Simulation summary

Within DFT (r2SCAN), TaBa2O3N (space group Cmcm, #63) is found to have a formation energy of -2.75 eV/atom.

CdPt2Mg (space group P4/mmm, #123) was studied in DFT (r2SCAN), where its formation energy equals -0.66 eV/atom.

Within rev-vdW-DF2, Au4I3Cl (space group Cmm2) is found to have a formation energy of -0.07 eV/atom.

Within r2SCAN+U, RbFe2OF5 (space group I41md) is found to have a formation energy of -2.58 eV/atom.

Within DFT (PBE), Sn3Fe (space group Cmce, #64) is found to have a formation energy of 0.05 eV/atom.

Within DFT (r2SCAN), Ag3GeO4 (space group P-43n) is found to have a formation energy of -0.76 eV/atom.

Within r2SCAN+rVV10, ZnRb2GeSe4 (space group I-42m, #121) is found to have a formation energy of -0.97 eV/atom.

Within DFT (r2SCAN), VFeTl2S4 (space group P4_222, #93) is found to have a formation energy of -0.75 eV/atom.